First-principles data

With DFT (PBE), we obtain for CuZnSn (Fmmm) a calculated energy band gap of 0.00 eV.